DFT results

r2SCAN predicts that wurtzite silicon carbide has a max. longitudinal piezo coefficient e of 0.33 C/m², a maximum longitudinal piezoelectric coefficient d_33* of 0.6 pC/N, a maximum shear piezoelectric response d_shear of 0.7 pC/N, an absolute hydrostatic piezoelectric constant d_h of 0.1 pC/N, a largest longitudinal open-circuit electric field per unit uniaxial stress of 6.4 mV m/N and a highest thickness coupling coefficient k_t² of 0.2 %.
r2SCAN gives scandium dihydrogen phosphate (Sc(H2PO4)3) in R3c an upper limit of the energy barrier to polarisation reversal of 98.2 meV per atom, an upper bound to the double-well depth of the polar distortion of 98.2 meV per atom, an upper bound on the ideal switching field of 89.3 MV/cm and an energy difference ΔE (non-polar reference minus polar structure) of 98.2 meV per atom.
r2SCAN+rVV10 predicts that LaSeCl in Pnma (at 300 K) has a κ_L along a of 2.6 W/mK, a lattice contribution to the b-axis thermal conductivity of 2.5 W/mK and a lattice part of the thermal conductivity along c of 2.3 W/mK.
r2SCAN predicts that CsSm2CuSe4 in Cmcm has a Fröhlich polaron binding energy E_p (hole) of 38 meV and a large-polaron binding energy for electrons of 37 meV.